Computed values

* silica (I4<sub>1</sub>/amd), under 8 GPa pressure: PET-OMAD-S+D3(BJ) (machine-learned potential) ΔH relative to Ibam -453.5 meV atom⁻¹